Simulation summary

| compound | space group | system | functional | remark | result |
|---|---|---|---|---|---|
| the gas-phase dissociative ionization e⁻ + GaMe2Cl → GaMeCl⁺ + CH3 + 2 e⁻ | - | - | B2GP-PLYP-D3(BJ)//ωB97X-D3(BJ) | not checked against measurements | thermochemical threshold energy at 0 K 10.09 eV |
| monolayer h-BN | - | reaction HfCl4 → HfCl3* + Cl* (dissociative adsorption), periodic cell with a 1.35 nm² cross section | r2SCAN+rVV10 | the saddle may be that of another motion | change in the cell's outward dipole (at the transition state, from the surface before the step) -0.78 e Å |
| elemental silicon | - | Co_Si, charge -1, spin 1, about Cs symmetry, nucleus: Si with 4 Si at 2.35 to 2.36 Å, 5.93 Å from the atom with the most spin, mean of 4 alike | HSE06 hybrid DFT | - | net spin on the atom (in its Voronoi cell) 0.011 electrons; net s spin on the atom (in its PAW sphere) 0.001 electrons; net p spin on the atom (in its PAW sphere) 0.004 electrons |
| C dangling bond back-bonded to three Si atoms near the interface of SiO2 on the polar (0001) and (000-1) faces of 4H-SiC | - | 0.8 Å into the 4H-SiC from interface 2, the C face, (000-1), of 4H-SiC against SiO2, total charge 0, reaction: C• + H2 → C-H + H | r2SCAN+rVV10 | one path at one site in one model; the same calculation in HSE06 missed its lab check | energy of the initial state relative to the neutral dangling bond alone and H2 in the gas 0.24 eV; energy of the transition state relative to the neutral dangling bond alone and H2 in the gas 0.39 eV; reaction energy from separated reactants to separated products 0.21 eV |
| α-quartz silicon(IV) oxide | - | P_Si–F_O center, charge +1, spin 1/2, about C1 symmetry, nucleus: F with 1 Si at 1.59 Å, part of the defect, 2.87 Å from the atom with the most spin | r2SCAN on HSE06 geometries | this charge is never the stable one; in a test radical the isotropic part was over 25% off the all-electron value | isotropic ¹⁹F hyperfine coupling a 17.0 MHz; axial ¹⁹F hyperfine coupling b (A∥ = a + 2b) 2.56 MHz |
| the reaction Ti(N(CH3)2)(NH)* + H* → Ti(NH)* + HN(CH3)2* on N/Ti-terminated TiN(100) | - | - | harmonic transition-state theory on r2SCAN+rVV10//rev-vdW-DF2 | the same calculation in rev-vdW-DF2 missed its lab check on barriers; the saddle is only one stage's, and another may be higher; DFT didn't follow the whole path | log10 of the forward rate constant in s⁻¹ (200 °C, per site at unit coverages) -6.4; log10 of the forward rate constant in s⁻¹ (300 °C, per site at unit coverages) -2.9; log10 of the forward rate constant in s⁻¹ (400 °C, per site at unit coverages) -0.5; log10 of the backward rate constant in s⁻¹ (300 °C, per site at unit coverages) 8.7 |
| iridium | Fm-3m, #225 | Au substituting for Ir at an intrinsic stacking fault (ISF) on (111) | r2SCAN meta-GGA | this method missed its lab check | change in the fault energy per 1% of sites (estimated for a dilute random solution) -6.5 mJ/m² |
| gas-phase reaction BMe2(NMe2) → BMe2 + NMe2 | - | - | a collision-limit estimate on r2SCAN-D4//PBE0-D3(BJ) | not checked against measurements | log10 of an upper bound on the high-pressure rate constant in s⁻¹ (200 °C) -32.3; log10 of an upper bound on the high-pressure rate constant in s⁻¹ (300 °C) -23.2; log10 of an upper bound on the high-pressure rate constant in s⁻¹ (400 °C) -16.7 |
| MgNi6Ge6 | P6/mmm, #191 | at the r2SCAN equilibrium geometry | r2SCAN with spin–orbit coupling + Boltzmann transport with a constant mean free path | the same calculation in r2SCAN missed its lab check; so anisotropic that a polycrystal's value can lie far from the mean | ordinary weak-field Hall coefficient at 295 K (negative if electron-like) (field along a) -1.67 ×10⁻¹⁰ m³/C; ordinary weak-field Hall coefficient at 295 K (negative if electron-like) (field along c) -4.66 ×10⁻¹⁰ m³/C; ordinary weak-field Hall coefficient at 295 K (negative if electron-like) (averaged over directions) -2.67 ×10⁻¹⁰ m³/C |
| aluminium nitride | P63mc, #186 | IDB*-type inversion domain boundary on the (11-20) plane | LDA on r2SCAN geometries | not checked against measurements | fault energy 308 mJ/m² |
| cubic diamond (carbon) | - | Ir_C, charge state +1 | PBEsol (partly with r2SCAN force constants) + T-matrix | not checked against measurements; from a small supercell, whose images affect the defect strongly | resonant phonon-scattering frequency 4.8 THz |
| polar o-ZrO2 co-doped on the cation sublattice with Sc (12.5%) and Ta (12.5%) | - | fully relaxed Zr24Sc4Ta4O64 supercell, one special quasi-random structure | DFT-LDA | - | mean static permittivity (at fixed strain) 24.8; static permittivity along the long axis a (at fixed strain) 21.8; static permittivity along b (at fixed strain) 27.2; static permittivity along the polar axis c (at fixed strain) 25.5 |
| reaction 3 MoBr4(g) + 7 SiHCl3(g) + H2(g) → Mo3Si(s) + 6 SiBr2Cl2(g) + 9 HCl(g) | - | - | RPBE//rev-vdW-DF2 | this method missed its lab check, putting depositions too far uphill | electronic reaction energy 0.78 eV; reaction free energy with each gas at 1 bar (200 °C) -1.35 eV; reaction free energy with each gas at 1 bar (300 °C) -1.78 eV; reaction free energy with each gas at 1 bar (400 °C) -2.20 eV |
| wurtzite AlN with Yb on 25% of the cation sites | - | stress-free, one quasi-random Al36Yb12N48 cell | r2SCAN+rVV10 | this method missed its lab check | electromechanical coupling kt² 13.1 % |
| amorphous In2O3 | - | O atom (bonded to 4 In; 2.75 Å from the defect) at an O vacancy holding two H (charge 0; as two H on metals; the missing O was bonded to 4 In; nearest metals In at 2.1 Å, In at 2.4 Å, In at 2.7 Å, In at 2.8 Å and In at 3.5 Å) | HSE06 on r2SCAN geometries | such values missed their lab check; a learned potential made the glass; includes a lasting rearrangement of the glass | quadrupole coupling C_Q of ¹⁷O 4.05 MHz |
| w-AlN:Y with Y at 16.7% of cation sites | - | biaxially strained (+2%) (0001) film, single Al40Y8N48 SQS, coherent polarization reversal through the layered hexagonal phase | r2SCAN+rVV10 | this method missed its lab check; real films switch at far lower fields | intrinsic coercive field from the path's steepest slope (forward) 25.6 MV/cm; intrinsic coercive field from the path's steepest slope (backward) 25.6 MV/cm |